Computed values

compound	symmetry	case	theory	remark	result	measured
tetragonal FeCo2Pd	P4mm	+3.6% biaxial strain parallel to (110), zero out-of-plane strain	DFT-PBE	-	mean density of states in a window of roughly ±0.2 eV centred on E_F 0.933 states/eV per atom; average Fermi velocity 3.191 10⁵ m/s; spin polarisation near the Fermi level -64.15 %; maximum atom-resolved spin moment 2.895 Bohr magnetons; mean in-plane stress σ_∥ (positive = tensile) 11.77 GPa	-
tetragonal Cr2Au	I4/mmm	same cell size and shape as Cr2Tl	DFT-PBEsol	-	mean density of states in a window of roughly ±0.2 eV centred on E_F 1.324 states/eV per atom; average Fermi velocity 2.561 10⁵ m/s	-
CoCu3	Cmmm	+3% uniaxial strain along [100], other dimensions held	DFT-PBEsol	-	mean density of states in a window of roughly ±0.2 eV centred on E_F 0.707 states/eV per atom; average Fermi velocity 3.347 10⁵ m/s; spin polarisation near the Fermi level -51.49 %; maximum atom-resolved spin moment 1.390 Bohr magnetons; strain-induced change in total energy 7.007 meV/atom; uniaxial stress σ (positive in tension) 7.665 GPa	-
cubic MnRh2Ge	Fm-3m	same cell size and shape as MnCo2Ge	DFT-PBEsol	-	mean density of states in a window of roughly ±0.2 eV centred on E_F 0.546 states/eV per atom; average Fermi velocity 3.570 10⁵ m/s; spin polarisation near the Fermi level -24.27 %; maximum atom-resolved spin moment 3.275 Bohr magnetons	-
tetragonal TaIrCo2	P4/mmm	applied [110]–[001] shear of +2.25%	DFT (LDA)	-	mean density of states in a window of roughly ±0.2 eV centred on E_F 0.880 states/eV per atom; average Fermi velocity 2.937 10⁵ m/s	-
orthorhombic VZrGe2	Cmmm	P = 5 GPa	DFT-PBEsol	-	mean density of states in a window of roughly ±0.2 eV centred on E_F 0.665 states/eV per atom; average Fermi velocity 3.162 10⁵ m/s	-
KNaVF6	F-43m	+2% biaxial strain in the (001) plane	DFT-PBEsol	-	mean density of states in a window of roughly ±0.2 eV centred on E_F 0.823 states/eV per atom; spin polarisation near the Fermi level 100 %; maximum atom-resolved spin moment 0.946 Bohr magnetons; strain-induced change in total energy 1.991 meV/atom; mean in-plane stress σ_∥ (positive = tensile) 1.405 GPa	-
orthorhombic AuAg2Pd2	Aea2	-	DFT-PBEsol	-	mean density of states in a window of roughly ±0.2 eV centred on E_F 0.434 states/eV per atom	-
cubic Ti3InN4	Pm-3m	-	DFT-r2SCAN	-	mean density of states in a window of roughly ±0.2 eV centred on E_F 0.463 states/eV per atom; Hill-averaged Young's modulus 373.6 GPa; elastic stiffness c11 445.0 GPa; elastic stiffness c12 166.4 GPa; elastic stiffness c44 154.6 GPa	-
hexagonal LaRe3Si2	P6/mmm	+3% biaxial strain parallel to (0001), zero out-of-plane strain	rSCAN	doubtful: the k-mesh, or the interpolation on it, may be too coarse	mean density of states in a window of roughly ±0.2 eV centred on E_F 0.794 states/eV per atom	-
trigonal SrHg2As2	P-3m1	-	DFT-r2SCAN	-	mean density of states in a window of roughly ±0.2 eV centred on E_F 0.064 states/eV per atom	-
cubic copper(I) sulfide	F-43m	-	DFT-PBEsol	doubtful	mean density of states in a window of roughly ±0.2 eV centred on E_F 0.061 states/eV per atom	-
hexagonal vanadium diboride	-	P = 16 GPa	DFT-PBEsol	-	mean density of states in a window of roughly ±0.2 eV centred on E_F 0.364 states/eV per atom; average Fermi velocity 5.381 10⁵ m/s	-
rhombohedral Mo2CoNiSi2	R-3m	-0.75% axial strain in the [11-20] direction	optB88-vdW	-	mean density of states in a window of roughly ±0.2 eV centred on E_F 0.657 states/eV per atom	-
tetragonal PtZnSeTe	P4/mmm	-1.2% axial strain in the [110] direction	DFT-r2SCAN	-	mean density of states in a window of roughly ±0.2 eV centred on E_F 0.278 states/eV per atom; average Fermi velocity 11.15 10⁵ m/s; strain-induced change in total energy 1.801 meV/atom; uniaxial stress σ (positive in tension) -2.419 GPa	-
trigonal Nb2AgCu3	P3m1	-	DFT-PBEsol	-	mean density of states in a window of roughly ±0.2 eV centred on E_F 0.624 states/eV per atom	-
rhombohedral TiGa3O6	R3	same cell size and shape as TiIn3O6	DFT-r2SCAN	-	mean density of states in a window of roughly ±0.2 eV centred on E_F 0.207 states/eV per atom	-
Ag2PbPBr	Cmmm	on the lattice of K2PbPBr	PW91	doubtful	mean density of states in a window of roughly ±0.2 eV centred on E_F 0.497 states/eV per atom	-
orthorhombic RuCoNiSi6	Imm2	P = 4 GPa	DFT-PBE	-	mean density of states in a window of roughly ±0.2 eV centred on E_F 0.331 states/eV per atom	-
orthorhombic ordered Zr0.5Ti0.5Ge	Pmma	-	DFT (LDA)	-	mean density of states in a window of roughly ±0.2 eV centred on E_F 0.484 states/eV per atom	-
hexagonal Ti4AlC2As	P-6m2	-	DFT (LDA)	-	mean density of states in a window of roughly ±0.2 eV centred on E_F 0.581 states/eV per atom	-
orthorhombic Ta2CSi	Pmm2	-	DFT-PBE	-	mean density of states in a window of roughly ±0.2 eV centred on E_F 0.574 states/eV per atom; average Fermi velocity 3.127 10⁵ m/s	-
cubic NiFe	Pm-3m	-	DFT-PBE	-	mean density of states in a window of roughly ±0.2 eV centred on E_F 1.576 states/eV per atom; average Fermi velocity 2.450 10⁵ m/s; spin polarisation near the Fermi level -81.58 %; maximum atom-resolved spin moment 2.790 Bohr magnetons	Fe0.5Ni0.5 (alloy, Fm-3m): ordered moment = 2.54 μB (single crystal, for Fe, 300 K, disordered, neutron scattering)
fcc palladium	-	P = 2.5 GPa	LDA (VWN)	-	mean density of states in a window of roughly ±0.2 eV centred on E_F 2.095 states/eV per atom; average Fermi velocity 3.062 10⁵ m/s; isotropically averaged Drude plasma energy 7.593 eV; product of resistivity and electron mean free path, averaged over directions 3.981 10⁻¹⁶ Ω m²	Pd (Fm-3m) at ambient pressure: plasma energy = 5.67 eV (from infrared Drude fit, optical)
orthorhombic W2MoSi6	Fmmm	-	DFT-PBE	doubtful	mean density of states in a window of roughly ±0.2 eV centred on E_F 0.087 states/eV per atom	-
trigonal CdGe2SnO5	P3m1	same cell size and shape as ZnGe2SnO5	rVV10	-	mean density of states in a window of roughly ±0.2 eV centred on E_F 0.108 states/eV per atom	-
orthorhombic Cu2Zn3O5	Imm2	-	DFT-PBE	-	mean density of states in a window of roughly ±0.2 eV centred on E_F 0.482 states/eV per atom; spin polarisation near the Fermi level -65.05 %; maximum atom-resolved spin moment 0.558 Bohr magnetons	-
orthorhombic FeCoPtNi	Pmmm	+2.4% biaxial strain parallel to (010), zero out-of-plane strain	DFT-PBEsol	-	mean density of states in a window of roughly ±0.2 eV centred on E_F 0.760 states/eV per atom; average Fermi velocity 3.530 10⁵ m/s; spin polarisation near the Fermi level -48.84 %; maximum atom-resolved spin moment 2.907 Bohr magnetons; strain-induced change in total energy 20.09 meV/atom; mean in-plane stress σ_∥ (positive = tensile) 10.73 GPa	-
ψ-Au3In2	-	+1% isotropic strain within the (0001) plane	PBE+D3	-	mean density of states in a window of roughly ±0.2 eV centred on E_F 0.293 states/eV per atom	-
monoclinic WNb3Si4	Pm	-	DFT (LDA)	-	mean density of states in a window of roughly ±0.2 eV centred on E_F 0.620 states/eV per atom	-
rock salt tin antimonide	-	-	WC	-	mean density of states in a window of roughly ±0.2 eV centred on E_F 0.466 states/eV per atom; average Fermi velocity 13.17 10⁵ m/s	-
monoclinic ordered PdSi0.25Ge0.75	Pm	-	DFT-PBEsol	-	mean density of states in a window of roughly ±0.2 eV centred on E_F 0.289 states/eV per atom	-